According to CHGNet 0.3.0 (machine-learned potential), ZrNb<sub>3</sub>C<sub>4</sub> (space group No. 166) (biaxial ε<sub>∥</sub> = -1%, (0001) plane) has an E<sub>strain</sub> of 2.460 meV atom⁻¹ and a direction-averaged in-plane stress σ<sub>ip</sub> (positive for tension) of -3.418 GPa.